r²SCAN run on m-HfO₂, H-C pair (Hᵢ–C_{O}), charge +3, on the O site with 3 Hf at 2.04 to 2.14 Å, atom: Hf with 6 O at 2.04 to 2.17 Å and 1 C at 2.35 Å, 2.2 Å from the defect finished: QTAIM atomic charge of Hf in the ground state = 2.57 e, Δq_Bader(Hf) relative to the pristine bulk = -0.08 e